ScAt3 (Cmcm, No. 63) by rVV10 → lowest optical phonon frequency at Γ (imaginary shown as negative) 20.13 cm⁻¹
zirconium tin oxide (ZrSn3O8) (Pmmm, No. 47) by PET-OMAD-S (machine-learned potential) → lowest optical phonon frequency at Γ (imaginary shown as negative) 43.80 cm⁻¹
FeOsRhGe (F-43m) by HISS → lowest optical phonon frequency at Γ (imaginary shown as negative) 185.3 cm⁻¹
Sr4SSe3 (P4/mmm) by r²SCAN+D3(BJ) → lowest optical phonon frequency at Γ (imaginary shown as negative) 52.11 cm⁻¹, direction-averaged optical dielectric constant 4.621, zero-frequency electronic refractive index (directional average) 2.150, signed birefringence (n_ε − n_ω) -0.002
TlCdFBr2 (P21/m) by vdW-DF-cx → lowest optical phonon frequency at Γ (imaginary shown as negative) 35.11 cm⁻¹
barium palladium platinum hydride (Ba2PdPtH8) (C2/m, No. 12) by HSE → lowest optical phonon frequency at Γ (imaginary shown as negative) 56.01 cm⁻¹
Ga5PAs2Sb2 (Imm2) by PET-OMat-S (machine-learned potential) → lowest optical phonon frequency at Γ (imaginary shown as negative) 47.07 cm⁻¹
lanthanum copper telluride (LaCuTe) (P-6m2, No. 187), using the LaPdTe cell parameters by r²SCAN → lowest optical phonon frequency at Γ (imaginary shown as negative) -62.89 cm⁻¹
Sn3Ge2SiN8 (R3m) by r²SCAN → lowest optical phonon frequency at Γ (imaginary shown as negative) 94.52 cm⁻¹, κ_l,avg (300 K) 19.04 W m-1 K-1, phonon thermal conductivity perpendicular to the c-axis at 300 K 17.58 W m-1 K-1, c-axis lattice thermal conductivity at 300 K 21.95 W m-1 K-1, mean κ_lat of the monoisotopic crystal at T = 300 K 19.74 W m-1 K-1
ordered Mg0.2Cd0.8Se0.4Te0.6 (R3m, No. 160) by vdW-DF2 → lowest optical phonon frequency at Γ (imaginary shown as negative) 22.24 cm⁻¹
CoAgTe4 (P2/m) by HSE → lowest optical phonon frequency at Γ (imaginary shown as negative) 60.09 cm⁻¹
HfSi2C3 (P3m1, No. 156) by GGA-PBEsol → lowest optical phonon frequency at Γ (imaginary shown as negative) 77.08 cm⁻¹
BaAgBi (P63/mmc) by r²SCAN → lowest optical phonon frequency at Γ (imaginary shown as negative) 39.11 cm⁻¹
ordered GaP0.25As0.5Sb0.25 (P-4m2, No. 115) by GFN1-xTB (tight binding) → lowest optical phonon frequency at Γ (imaginary shown as negative) 35.26 cm⁻¹
ZnLuNO (Pmma, No. 51) by SevenNet-l3i5 (machine-learned potential) → lowest optical phonon frequency at Γ (imaginary shown as negative) -35.50 cm⁻¹
Li2TlAsO4 (I-42m, No. 121) by MACE-MPA-0 (machine-learned potential) → lowest optical phonon frequency at Γ (imaginary shown as negative) 76.75 cm⁻¹
cobalt zinc germanide (Co2Zn2Ge) (P-3m1, No. 164), under uniaxial strain of -2.4% in the [11-20] direction by GGA-PBEsol → lowest optical phonon frequency at Γ (imaginary shown as negative) 119.0 cm⁻¹
Ta3W2V intermetallic (P4/mmm, No. 123) by GGA-PBEsol → lowest optical phonon frequency at Γ (imaginary shown as negative) 65.25 cm⁻¹, ρ_ab (phonon-limited, 300 K) 10.37 μΩ·cm, e-ph resistivity at 300 K (I ∥ c) 13.95 μΩ·cm, λ 0.566, electron mean free path (EMFP) at 300 K 5.970 nm
ordered Zr1.5Ti0.5PS2 (Pm, No. 6) by HSE06+D3(BJ) → lowest optical phonon frequency at Γ (imaginary shown as negative) 112.0 cm⁻¹
rutile SnO2 (P42/mnm), +1.5% biaxial strain in the (100) plane by rigid-ion Morse (force field) → lowest optical phonon frequency at Γ (imaginary shown as negative) 170.0 cm⁻¹
rock-salt BaTe (Fm-3m), +3% biaxial strain in the (110) plane by rev-vdW-DF2 → lowest optical phonon frequency at Γ (imaginary shown as negative) 75.22 cm⁻¹
Hf2VCN2 (Cm) by PET-OMat-S (machine-learned potential) → lowest optical phonon frequency at Γ (imaginary shown as negative) 124.9 cm⁻¹
Al6P2AsSb3 (P3m1, No. 156), -3% biaxial strain parallel to (11-20) by PET-OMAD-S (machine-learned potential) → lowest optical phonon frequency at Γ (imaginary shown as negative) 31.36 cm⁻¹
cobalt iridium fluoride (CoIrF6) (R-3, No. 148), 3 GPa by SevenNet-0 (machine-learned potential) → lowest optical phonon frequency at Γ (imaginary shown as negative) 125.9 cm⁻¹
BaPtAu4 intermetallic (Cmmm, No. 65) by r²SCAN → lowest optical phonon frequency at Γ (imaginary shown as negative) 48.06 cm⁻¹
barium vanadium oxide (BaV2O6) (Pbam, No. 55), using the BaNb2O6 cell parameters by HISS → lowest optical phonon frequency at Γ (imaginary shown as negative) -498.8 cm⁻¹
ZrTaFe2 intermetallic (P4/mmm, No. 123) by HISS (remark: doubtful) → lowest optical phonon frequency at Γ (imaginary shown as negative) -66.28 cm⁻¹
AgIn2NiBiSb (C2) by GGA-PBEsol → lowest optical phonon frequency at Γ (imaginary shown as negative) 26.15 cm⁻¹
tetragonal SrRuO3 (I4/mcm, No. 140), under uniaxial strain of +2% in the [001] direction by GGA-PBEsol → lowest optical phonon frequency at Γ (imaginary shown as negative) -52.48 cm⁻¹
spinel MgTi2O4, +3% biaxial strain parallel to (110) by GGA-PBEsol → lowest optical phonon frequency at Γ (imaginary shown as negative) 174.4 cm⁻¹
Zr4IrGa intermetallic (I422, No. 97) by GGA-PBEsol → lowest optical phonon frequency at Γ (imaginary shown as negative) 68.62 cm⁻¹, ρ_ab (phonon-limited, 300 K) 202.4 μΩ·cm, e-ph resistivity at 300 K (I ∥ c) 49.07 μΩ·cm, λ 0.660, electron mean free path (EMFP) at 300 K 1.878 nm
copper rhodium germanide (Cu3Rh4Ge2) (P-3m1, No. 164) by MACE-MPA-0 (machine-learned potential) → lowest optical phonon frequency at Γ (imaginary shown as negative) 87.33 cm⁻¹